Computed values

crystal; space group; case; theory; calculated bandgap energy [eV]
FrK3Br4; Cmmm, No. 65; on the lattice of FrRb3Br4; B1WC; 5.14